Computed values

Sn substituting for Si in Zr2Rh3Si (R-3m) (1 in 4) was studied in HSE12s, where its mean density of states in a window of roughly ±0.4 eV centred on E<sub>F</sub> equals 0.450 states/eV per atom.
OsRuAl<sub>4</sub> (Pmc2<sub>1</sub>) was studied in HSE06, where its mean density of states in a window of roughly ±0.4 eV centred on E<sub>F</sub> equals 0.305 states/eV per atom.
Within LDA, TaCoSi (Pnma) is found to have a mean density of states in a window of roughly ±0.4 eV centred on E<sub>F</sub> of 0.468 states/eV per atom.
Ca<sub>2</sub>La<sub>3</sub>Sn<sub>3</sub> (P6<sub>3</sub>/mcm) was studied in HSE06 (remark: doubtful: the average over energy may be far from the value at the Fermi level itself, and can even change the other way), where its mean density of states in a window of roughly ±0.4 eV centred on E<sub>F</sub> equals 0.399 states/eV per atom.
Pt<sub>4</sub>NiCo<sub>5</sub> (Cmmm) was studied in r²SCAN, where its mean density of states in a window of roughly ±0.4 eV centred on E<sub>F</sub> equals 0.820 states/eV per atom, its spin polarization near the Fermi level equals -62.10 %, its arithmetic mean of the Voigt and Reuss shear moduli equals 90.75 GPa, its VRH Young's modulus equals 239.8 GPa, its largest on-site spin moment equals 2.152 Bohr magnetons and its Poisson's ratio (Hill) equals 0.321.
Within PBEsol, cadmium replacing gold (next to 6 Ag and 6 Au) in Au<sub>7</sub>Ag<sub>2</sub> (P-31m) (on 1 of 21 sublattice sites) (remark: doubtful) is found to have a mean density of states in a window of roughly ±0.4 eV centred on E<sub>F</sub> of 0.292 states/eV per atom.
Bromine replacing sulfur (site 10 of 10) in Ta<sub>2</sub>W<sub>3</sub>S<sub>10</sub> (P1) (on 1 of 20 sublattice sites) was studied in r²SCAN, where its mean density of states in a window of roughly ±0.4 eV centred on E<sub>F</sub> equals 0.275 states/eV per atom.
Hf3MoC2Si2 (P3m1) was studied in HSE12, where its mean density of states in a window of roughly ±0.4 eV centred on E<sub>F</sub> equals 0.225 states/eV per atom.